{"formula": "alpha-quartz silica", "sg": "P3221, trigonal", "case": "Ge_Si-F_O pair, charge 0, spin 1/2, about C1 symmetry, nucleus: Si with 4 O at 1.60 to 1.61 Å, 3.17 Å from the atom with the most spin", "xc": "r2SCAN on HSE06 geometries", "remark": "the isotropic part lacks core polarization", "isotropic HFCC of ²⁹Si [MHz]": -6.25, "²⁹Si anisotropic hyperfine parameter b (with A∥ = a + 2b) [MHz]": -1.33}
{"formula": "beta-Si3N4", "sg": "P63/m", "case": "Ti on Si's site next to interstitial H, charge -2, spin 1/2, about Cs symmetry, nucleus: Si with 4 N at 1.63 to 1.76 Å, 3.02 Å from the atom with the most spin, mean of 2 alike", "xc": "PBEsol on HSE06 geometries", "remark": "the isotropic part lacks core polarization", "isotropic HFCC of ²⁹Si [MHz]": -2.10, "²⁹Si anisotropic hyperfine parameter b (with A∥ = a + 2b) [MHz]": 0.87}
{"formula": "diamond cubic silicon", "case": "O_i-Al_Si pair, charge 0, spin 1/2, about Cs symmetry, nucleus: Si with 4 Si at 2.35 to 2.36 Å, 5.74 Å from the atom with the most spin", "xc": "r2SCAN on HSE06 geometries", "remark": "this charge is never the stable one; probably depends on the cell's size; sensitive to the k-mesh; the isotropic part lacks core polarization", "isotropic HFCC of ²⁹Si [MHz]": -8.30, "²⁹Si anisotropic hyperfine parameter b (with A∥ = a + 2b) [MHz]": -1.93}
{"formula": "4H-silicon carbide", "case": "O_i-C_i pair, 4H polytype, charge +1, spin 1/2, about Cs symmetry, nucleus: Si with 3 C at 1.72 to 1.79 Å and 1 O at 1.74 Å, 1.72 Å from the atom with the most spin", "xc": "r2SCAN on HSE06 geometries", "remark": "the isotropic part lacks core polarization", "isotropic HFCC of ²⁹Si [MHz]": 34.8, "²⁹Si anisotropic hyperfine parameter b (with A∥ = a + 2b) [MHz]": 1.16}
{"formula": "sinoite (disilicon dinitride oxide)", "case": "H_i-O_N pair, charge -1, spin 1/2, about C1 symmetry, nucleus: Si with 1 O at 1.63 Å and 3 N at 1.73 Å, 4.99 Å from the atom with the most spin", "xc": "DD-PBE0 on HSE06 geometries", "remark": "this charge is never the stable one; the isotropic part lacks core polarization", "isotropic HFCC of ²⁹Si [MHz]": -23.6, "²⁹Si anisotropic hyperfine parameter b (with A∥ = a + 2b) [MHz]": -1.29}